First-principles data

rev-vdW-DF2 predicts that Rh5IrWV (Amm2, #38) (remark: doubtful: it includes the strain energy of another functional's geometry) has a ΔH_mix relative to W2IrRh5 (Amm2) and V2IrRh5 (Amm2) of -3.447 meV/atom.